Crystal & Case & Method & Remark & Result \\
\hline
gaseous Ir(C2H4) & name: (ethylene)iridium & ωB97M-V//ωB97X-D3(BJ) & not checked against measurements; unsure, as CCSD(T) disagrees; a ground state's spin is unsure; spin-contaminated & AEA 0.48 eV; anion vertical detachment energy 0.48 eV \\
gaseous IrCp(CO)(PH3) & name: carbonyl(cyclopentadienyl)(phosphine)iridium & ωB97M-V//ωB97X-D3(BJ) & not checked against measurements; the ion is at best metastable; a dipole-bound anion wouldn't show in this basis & AEA -0.20 eV \\
gaseous ZrCp2Cl & name: chlorobis(cyclopentadienyl)zirconium & r2SCAN-D4//ωB97X-D3(BJ) & not checked against measurements; a ground state's spin is unsure & AEA 0.48 eV; anion vertical detachment energy 0.57 eV \\
gaseous Zn(OH)(dmap) & name: (1-dimethylamino-2-propoxo)(hydroxo)zinc & ωB97M-V//ωB97X-D3(BJ) & not checked against measurements; the ion is at best metastable; a dipole-bound anion wouldn't show in this basis & AEA -0.18 eV \\